Calculated properties

The etch step (*O)SiF3 + H(g) → *O• + SiHF3(g) (H• breaking the last Si-O back bond, from the Si side; once the site has reacted with 1 HF) on hydroxylated α-quartz SiO₂(0001) (9.7 geminal silanols/nm²) (A_cell = 1.44 nm²) was studied in rev-vdW-DF2//r2SCAN+rVV10 (remark: r2SCAN+rVV10 missed its lab check on barriers; a lower path may exist; semilocal DFT tends to lower or remove radicals' barriers), where its reaction barrier measured from the adsorbed initial state equals 1.47 eV, its E_TS (relative to separated reactants) equals 1.43 eV, its backward barrier from the surface-bound products equals 0.08 eV and its ΔE_overall (maximum of later-state minus earlier-state energy, incl. desorption) equals 1.76 eV.
The etch step (*Ge)SiH2F → *GeH + SiHF(g) (SiHF leaving) on (111)-oriented germanium in which every top surface atom carries one H atom (A_cell = 1.25 nm²) was studied in rev-vdW-DF2//r2SCAN+rVV10 (remark: r2SCAN+rVV10 missed its lab check on barriers; the products lie above the transition state; the saddle covers only part of the step), where its activation energy barrier equals 1.75 eV and its ΔE_overall (maximum of later-state minus earlier-state energy, incl. desorption) equals 2.40 eV.
Within rev-vdW-DF2//r2SCAN+rVV10, the etch step (*Si)3Si(OH) + H2O(g) + NH3(g) → (*Si)2Si(OH)2 + *SiH + NH3(g) (H2O breaking the Si-Si back bond, with NH3 as the proton's relay) on (111)-oriented silicon in which every top surface atom carries one H atom (A_cell = 1.15 nm²) (remark: r2SCAN+rVV10 missed its lab check on barriers; a higher saddle may lie on the way; the saddle covers only part of the step) is found to have a reaction barrier measured from the adsorbed initial state of 2.05 eV, an E_TS (relative to separated reactants) of 1.08 eV and a backward barrier from the surface-bound products of 1.36 eV.
Within rev-vdW-DF2//r2SCAN+rVV10, the etch step (*N)2(*NH)Ti(NH2) + HF(g) + H2O(g) → (*N)2(*NH)TiF + H2O(g) + NH3(g) (HF replacing NH2, with H2O as the proton's relay; Ti in place of the reacting Si atom) on β-Si3N4(0001) with 6.0 NH2 and 6.0 NH per nm² (1.50 nm² cell) (remark: r2SCAN+rVV10 missed its lab check on barriers; a higher saddle may lie on the way; a proton is already shared or passed in the adsorbed state) is found to have a reaction barrier measured from the adsorbed initial state of 0.48 eV.